When the encounter complex of Pt(CH₃)₂(CO) and NH₃ en route to the oxidative-addition product PtH(CH₃)₂(NH₂)(CO) in the gas phase (spin singlet) is calculated with ωB97X-D3(BJ), the N–H distance (bond broken in the reaction) is 1.02 Å, the Mayer bond order (MBO) of the N–H bond cleaved during the reaction is 0.97, the r(Pt–N) for the bond made in the reaction is 2.20 Å, the Mayer bond order of the new Pt–N bond made by the reaction is 0.38, the r(Pt–H) for the bond made in the reaction is 2.69 Å and the Mayer bond order of the new Pt–H bond made by the reaction is 0.00.
We ran PBE0-D3(BJ) on the gas-phase reaction SnCl3(NiPr2) → SnCl3(NHiPr) + propene (remark: not checked against measurements) and found that its enthalpy change of the reaction at 298 K is 74.9 kJ mol⁻¹ and its ΔS_rxn at 298 K and 1 bar is 188 J/(mol K).